monoclinic Sn5Ge4Si3 in Pm, neutral Vac(Ge) center (next to 2 Si and 2 Sn), 24-atom cell, chemical potentials of the pure elements | LDA (remark: doubtful: it includes the strain energy of another functional's geometry) | ΔEf: 1.5 eV
Mn2FeGa in P4/mmm, neutral Mn-on-Ga antisite, 32-atom cell, from the pure elements | mBEEF (remark: doubtful: it includes the strain energy of another functional's geometry) | ΔEf: 0.3 eV